DFT results

Mobile holes (h⁺) in gallium niobate [P2/c, monoclinic] was studied in r²SCAN + SOC, where its 600 K Seebeck coefficient when doped to 1e+18 carriers per cubic centimeter equals 840 uV/K, its 600 K Seebeck coefficient when doped to 1e+19 carriers per cubic centimeter equals 642 uV/K, its 600 K Seebeck coefficient when doped to 1e+20 carriers per cubic centimeter equals 444 uV/K and its 600 K Seebeck coefficient when doped to 1e+21 carriers per cubic centimeter equals 249 uV/K. Within HSE06 + SOC, mobile holes (h⁺) in K2SnN6H12 [R-3, rhombohedral] (remark: The holes are so heavy that they may hop rather than move in bands, which the calculation assumes) is found to have a 600 K Seebeck coefficient when doped to 1e+18 carriers per cubic centimeter of 813 uV/K, a 600 K Seebeck coefficient when doped to 1e+19 carriers per cubic centimeter of 615 uV/K, a 600 K Seebeck coefficient when doped to 1e+20 carriers per cubic centimeter of 416 uV/K and a 600 K Seebeck coefficient when doped to 1e+21 carriers per cubic centimeter of 215 uV/K. Within r²SCAN + SOC, mobile holes (h⁺) in stannite-type HgCu2SiTe4 (remark: The undoped crystal's own electrons and holes change the coefficient by 10 μV/K or more up to 10¹⁸ per cm³ at 300 K, up to 10¹⁹ at 600 K and up to 10²⁰ at 900 K, and the second set's often at heavier doping and lower temperature too. Those values, of which some even have their sign reversed, hang on the gap, and on giving electrons and holes the same relaxation time. r2SCAN usually makes a gap too narrow. HSE06 gives these bands a gap of 0.65 eV) is found to have a 600 K Seebeck coefficient when doped to 1e+18 carriers per cubic centimeter of -81 uV/K, a 600 K Seebeck coefficient when doped to 1e+19 carriers per cubic centimeter of 137 uV/K, a 600 K Seebeck coefficient when doped to 1e+20 carriers per cubic centimeter of 161 uV/K and a 600 K Seebeck coefficient when doped to 1e+21 carriers per cubic centimeter of 70 uV/K. Within r²SCAN + SOC, mobile holes (h⁺) in Al5AgSe8 [P-42m, tetragonal] is found to have a 600 K Seebeck coefficient when doped to 1e+18 carriers per cubic centimeter of 692 uV/K, a 600 K Seebeck coefficient when doped to 1e+19 carriers per cubic centimeter of 494 uV/K, a 600 K Seebeck coefficient when doped to 1e+20 carriers per cubic centimeter of 296 uV/K and a 600 K Seebeck coefficient when doped to 1e+21 carriers per cubic centimeter of 106 uV/K. Within r²SCAN + SOC, free carriers (electrons) in indium(III) selenide [P-3m1, trigonal] (remark: The undoped crystal's own electrons and holes change the coefficient by 10 μV/K or more up to 10¹⁸ per cm³ at 300 K, up to 10¹⁹ at 600 K and up to 10²⁰ at 900 K, and the second set's often at heavier doping and lower temperature too. Those values hang on the gap, and on giving electrons and holes the same relaxation time. r2SCAN usually makes a gap too narrow. HSE06 gives these bands a gap of 0.60 eV) is found to have a 600 K Seebeck coefficient when doped to 1e+18 carriers per cubic centimeter of -128 uV/K, a 600 K Seebeck coefficient when doped to 1e+19 carriers per cubic centimeter of -203 uV/K and a 600 K Seebeck coefficient when doped to 1e+20 carriers per cubic centimeter of -139 uV/K. Within HSE06 + SOC, mobile holes (h⁺) in Mo2ZnO7 [P21, monoclinic] is found to have a 600 K Seebeck coefficient when doped to 1e+18 carriers per cubic centimeter of 804 uV/K, a 600 K Seebeck coefficient when doped to 1e+19 carriers per cubic centimeter of 605 uV/K, a 600 K Seebeck coefficient when doped to 1e+20 carriers per cubic centimeter of 408 uV/K and a 600 K Seebeck coefficient when doped to 1e+21 carriers per cubic centimeter of 214 uV/K. Within HSE06 + SOC, mobile holes (h⁺) in CaP7 [P21/c, monoclinic] is found to have a 600 K Seebeck coefficient when doped to 1e+18 carriers per cubic centimeter of 663 uV/K, a 600 K Seebeck coefficient when doped to 1e+19 carriers per cubic centimeter of 465 uV/K, a 600 K Seebeck coefficient when doped to 1e+20 carriers per cubic centimeter of 270 uV/K and a 600 K Seebeck coefficient when doped to 1e+21 carriers per cubic centimeter of 98 uV/K. Within r²SCAN + SOC, mobile holes (h⁺) in WAl2O6 [P42/mnm, tetragonal] is found to have a 600 K Seebeck coefficient when doped to 1e+18 carriers per cubic centimeter of 650 uV/K, a 600 K Seebeck coefficient when doped to 1e+19 carriers per cubic centimeter of 452 uV/K, a 600 K Seebeck coefficient when doped to 1e+20 carriers per cubic centimeter of 258 uV/K and a 600 K Seebeck coefficient when doped to 1e+21 carriers per cubic centimeter of 93 uV/K. Within HSE06 + SOC, electrons in Mg3MoO6 [R3] is found to have a 600 K Seebeck coefficient when doped to 1e+18 carriers per cubic centimeter of -805 uV/K, a 600 K Seebeck coefficient when doped to 1e+19 carriers per cubic centimeter of -607 uV/K, a 600 K Seebeck coefficient when doped to 1e+20 carriers per cubic centimeter of -408 uV/K and a 600 K Seebeck coefficient when doped to 1e+21 carriers per cubic centimeter of -214 uV/K. Free carriers (electrons) in SnY2Te4 [C2/m, monoclinic] was studied in HSE06 + SOC, where its 600 K Seebeck coefficient when doped to 1e+18 carriers per cubic centimeter equals -590 uV/K, its 600 K Seebeck coefficient when doped to 1e+19 carriers per cubic centimeter equals -394 uV/K, its 600 K Seebeck coefficient when doped to 1e+20 carriers per cubic centimeter equals -207 uV/K and its 600 K Seebeck coefficient when doped to 1e+21 carriers per cubic centimeter equals -57 uV/K. Within r²SCAN + SOC, electrons in CsBiO2 [C2/c] is found to have a 600 K Seebeck coefficient when doped to 1e+18 carriers per cubic centimeter of -669 uV/K, a 600 K Seebeck coefficient when doped to 1e+19 carriers per cubic centimeter of -471 uV/K, a 600 K Seebeck coefficient when doped to 1e+20 carriers per cubic centimeter of -277 uV/K and a 600 K Seebeck coefficient when doped to 1e+21 carriers per cubic centimeter of -102 uV/K. Mobile holes (h⁺) in Ba3Li4Sb4 [Immm, orthorhombic] was studied in r²SCAN + SOC (remark: The undoped crystal's own electrons and holes change the coefficient by 10 μV/K or more up to 10²⁰ per cm³ at 300 K, up to 10²⁰ at 600 K and up to 10²⁰ at 900 K, and the second set's often at heavier doping and lower temperature too. Those values, of which some even have their sign reversed, hang on the overlap, and on giving electrons and holes the same relaxation time. r2SCAN can close a real gap. HSE06 gives these bands a gap of 0.02 eV), where its 600 K Seebeck coefficient when doped to 1e+18 carriers per cubic centimeter equals 4 uV/K, its 600 K Seebeck coefficient when doped to 1e+19 carriers per cubic centimeter equals 7 uV/K, its 600 K Seebeck coefficient when doped to 1e+20 carriers per cubic centimeter equals 36 uV/K and its 600 K Seebeck coefficient when doped to 1e+21 carriers per cubic centimeter equals 39 uV/K. Within r²SCAN + SOC, free carriers (electrons) in MoMg3N4 [C2/m, monoclinic] is found to have a 600 K Seebeck coefficient when doped to 1e+18 carriers per cubic centimeter of -685 uV/K, a 600 K Seebeck coefficient when doped to 1e+19 carriers per cubic centimeter of -487 uV/K, a 600 K Seebeck coefficient when doped to 1e+20 carriers per cubic centimeter of -294 uV/K and a 600 K Seebeck coefficient when doped to 1e+21 carriers per cubic centimeter of -127 uV/K. Within HSE06 + SOC, free carriers (electrons) in Y3NTe3 [P21/c, monoclinic] is found to have a 600 K Seebeck coefficient when doped to 1e+18 carriers per cubic centimeter of -646 uV/K, a 600 K Seebeck coefficient when doped to 1e+19 carriers per cubic centimeter of -448 uV/K, a 600 K Seebeck coefficient when doped to 1e+20 carriers per cubic centimeter of -256 uV/K and a 600 K Seebeck coefficient when doped to 1e+21 carriers per cubic centimeter of -90 uV/K. Within HSE06 + SOC, mobile holes (h⁺) in alpha-strontium metatantalate (remark: The holes are so heavy that they may hop rather than move in bands, which the calculation assumes) is found to have a 600 K Seebeck coefficient when doped to 1e+18 carriers per cubic centimeter of 824 uV/K, a 600 K Seebeck coefficient when doped to 1e+19 carriers per cubic centimeter of 626 uV/K, a 600 K Seebeck coefficient when doped to 1e+20 carriers per cubic centimeter of 427 uV/K and a 600 K Seebeck coefficient when doped to 1e+21 carriers per cubic centimeter of 229 uV/K. Holes in defect chalcopyrite CdGa2Te4 [I-4] was studied in HSE06 + SOC, where its 600 K Seebeck coefficient when doped to 1e+18 carriers per cubic centimeter equals 551 uV/K, its 600 K Seebeck coefficient when doped to 1e+19 carriers per cubic centimeter equals 359 uV/K, its 600 K Seebeck coefficient when doped to 1e+20 carriers per cubic centimeter equals 193 uV/K and its 600 K Seebeck coefficient when doped to 1e+21 carriers per cubic centimeter equals 71 uV/K. Free carriers (electrons) in DyTlSe2 [R-3m, rhombohedral] was studied in HSE, where its 600 K Seebeck coefficient when doped to 1e+18 carriers per cubic centimeter equals -712 uV/K, its 600 K Seebeck coefficient when doped to 1e+19 carriers per cubic centimeter equals -514 uV/K, its 600 K Seebeck coefficient when doped to 1e+20 carriers per cubic centimeter equals -319 uV/K and its 600 K Seebeck coefficient when doped to 1e+21 carriers per cubic centimeter equals -141 uV/K. Electrons in ScNbCo2Bi2 [Pmn21] was studied in r²SCAN + SOC (remark: The undoped crystal's own electrons and holes change the coefficient by 10 μV/K or more up to 10¹⁸ per cm³ at 600 K and up to 10¹⁹ at 900 K, and the second set's often at heavier doping and lower temperature too. Those values hang on the gap, and on giving electrons and holes the same relaxation time. HSE06 gives these bands a gap of 1.01 eV), where its 600 K Seebeck coefficient when doped to 1e+18 carriers per cubic centimeter equals -730 uV/K, its 600 K Seebeck coefficient when doped to 1e+19 carriers per cubic centimeter equals -546 uV/K, its 600 K Seebeck coefficient when doped to 1e+20 carriers per cubic centimeter equals -349 uV/K and its 600 K Seebeck coefficient when doped to 1e+21 carriers per cubic centimeter equals -162 uV/K. Within HSE06 + SOC, mobile holes (h⁺) in ordered Mg0.5Cd0.5S [R3m, rhombohedral] is found to have a 600 K Seebeck coefficient when doped to 1e+18 carriers per cubic centimeter of 682 uV/K, a 600 K Seebeck coefficient when doped to 1e+19 carriers per cubic centimeter of 484 uV/K, a 600 K Seebeck coefficient when doped to 1e+20 carriers per cubic centimeter of 290 uV/K and a 600 K Seebeck coefficient when doped to 1e+21 carriers per cubic centimeter of 116 uV/K. Within HSE06 + SOC, free carriers (electrons) in Al10ZnO16 [R3m, rhombohedral] is found to have a 600 K Seebeck coefficient when doped to 1e+18 carriers per cubic centimeter of -465 uV/K, a 600 K Seebeck coefficient when doped to 1e+19 carriers per cubic centimeter of -270 uV/K and a 600 K Seebeck coefficient when doped to 1e+20 carriers per cubic centimeter of -104 uV/K. Within r²SCAN + SOC, free carriers (electrons) in anticotunnite magnesium silicide (remark: The undoped crystal's own electrons and holes change the coefficient by 10 μV/K or more up to 10²⁰ per cm³ at 300 K, up to 10²¹ at 600 K and up to 10²¹ at 900 K, and the second set's often at heavier doping and lower temperature too. Those values, of which some even have their sign reversed, hang on the overlap, and on giving electrons and holes the same relaxation time. r2SCAN can close a real gap) is found to have a 600 K Seebeck coefficient when doped to 1e+18 carriers per cubic centimeter of 9 uV/K, a 600 K Seebeck coefficient when doped to 1e+19 carriers per cubic centimeter of 9 uV/K, a 600 K Seebeck coefficient when doped to 1e+20 carriers per cubic centimeter of 6 uV/K and a 600 K Seebeck coefficient when doped to 1e+21 carriers per cubic centimeter of -22 uV/K.